Computed values

| formula | space group | method | result |
|---|---|---|---|
| TaNF₂ | Pmc2₁ | r2SCAN+rVV10 | volume 15.5 A^3/atom |
| Au₂WSiTe₅ | P1̄ | r2SCAN+rVV10 | density ρ 8.24 g/cm3; energy relative to competing phases 99 meV/atom; cohesive energy Ec 3.73 eV per atom; N(EF) 0.21 per eV per atom |
| La2Fe4SnGe3 | Amm2 | DFT (PBEsol) | largest site-resolved magnetic moment 1.57 Bohr magnetons; spontaneous magnetization 0.00 T; magnitude of the spin polarization at the Fermi level 0.00 %; energy of the lowest non-ferromagnetic order relative to the ferromagnetic state -27 meV per magnetic atom |
| RuV₂O₆ | P2₁ | r2SCAN+U | net magnetization 0.00 μB/atom |